With hybrid DFT (HSE06), we obtain for the LaNi2Zn5 (010) surface (Immm, No. 71) (7.2 Å film) a work function φ of 3.77 eV.
With DFT (r2SCAN), we obtain for the Cr (001) surface (Pm-3n, No. 223) (6.2 Å film) a work function φ of 4.85 eV. Experimentally, Cr (Im-3m) has a work function of 4.58 eV (zero-temperature intercept of linear fit in T).
Calculations on the (100) surface of Ag2CuSnSe4 (I-42m) (11.4 Å film) with hybrid DFT (HSE06) yield a work function φ of 5.24 eV.
With hybrid DFT (HSE06), we obtain for the Hf4GeC2P (11-20) surface (P-6m2, No. 187) (5.0 Å film) a work function φ of 3.52 eV.
Calculations on the Ta3Mo4Cr (110) surface (P4/mmm, No. 123) (6.7 Å film) with HSEsol yield a work function φ of 4.82 eV.
Calculations on a (111) film of PrSn3 (about 8 Å thick) with DFT-PBEsol yield a work function φ of 3.99 eV.
With DFT (LDA), we obtain for the AlSn4 (001) surface (Ccce, No. 68) (9.9 Å film) a work function φ of 4.38 eV.
With hybrid DFT (HSE06), we obtain for a (001)-oriented film of BaIrAs2 (about 11 Å thick (on the ordered crystal's own axes), with Co for the outermost Ir) a work function φ of 3.37 eV.